Computed values

crystal; symmetry; case; theory; remark; density of states within about 0.2 eV of the Fermi energy [states/eV per atom]
Cu3Ni; I4/mmm; +1% uniaxial strain along [100]; WC; doubtful: the average over energy may be far from the value at the Fermi level itself, and can even change the other way; 0.464